Calculated properties

Within r2SCAN with independent particles and HSE06's gap, trigonal ordered MoTe0.5Se1.5 [P3m1] is found to have a polarization anisotropy of the absorption onset of 0.19 eV, an IPA optical dielectric constant of 14.11, a photovoltaic efficiency limit for an absorber thickness of 500 nm of 19.5 % and an optical absorption coefficient α at 589 nm of 22.79 per μm.

Within vdW-DF-cx, orthorhombic TiTe5 [Cmcm] is found to have a volume per atom of 31 Å3/atom.

Within r2SCAN+rVV10, perovskite dysprosium orthogallate (remark: 4f moments left out) is found to have a net magnetization of 0.0 Bohr magnetons per atom.

BaAgTeF [P4/nmm] was studied in Boltzmann equation in r2SCAN+rVV10, where its mean relative phonon linewidth at 300 K (BTE, r2SCAN) equals 14.92 %.

Within linear response in PBEsol, tetragonal Mg2TiIn4 [I4/mmm] is found to have a total EPC strength of 0.26.

As measured, MnSi (P213) has a saturation moment per atom of 0.2 μB (magnetization measurement). FeSi-type manganese monosilicide was studied in r2SCAN+rVV10, where its net magnetization equals 1.0 Bohr magnetons per atom.

tetragonal CoPt2 [I41/amd] was studied in DFT (r2SCAN), where its ΔEf equals -0.1 eV atom⁻¹.

tetragonal ordered Mg0.5Hg0.5Te [I-42d] (temperature: 300) was studied in DFT-PBEsol, where its largest principal value of the PBEsol BTE lattice thermal conductivity tensor at 300 K equals 0.95 W/m·K, its κl,avg (300 K, isotopically pure, BTE, PBEsol) equals 0.95 W/m·K, its τ_4ph⁻¹/τ_tot⁻¹ of heat-carrying modes (300 K, BTE, PBEsol) equals 31.1 %, its phonon mean free path at 50% cumulative lattice thermal conductivity at 300 K (BTE, PBEsol) equals 65.1 nm, its κL along a at 300 K (PBEsol, phonon BTE) equals 0.95 W/m·K and its lattice thermal conductivity along the b axis at 300 K from the Boltzmann transport equation with PBEsol equals 0.95 W/m·K.